First-principles data

rev-vdW-DF2 predicts that Sc replacing one Ni atom at a depth of 3.8 Å in Ni-terminated δ-Ni₂Si(100) (axes b < a < c) (remark: a whole plane shifted sideways, so it may depend on the slab's size) has a h_Sc above the clean-surface top atomic plane of -3.40 angstrom, a displacement Δr of Sc from its nominal lattice site of 0.38 angstrom, a distance from the scandium atom to its nearest silicon neighbor of 2.54 angstrom, a distance from the scandium atom to its nearest nickel neighbor of 2.57 angstrom, a Bader effective charge of Sc of 1.33 e and a maximum relaxation distance of any host atom of 0.56 angstrom.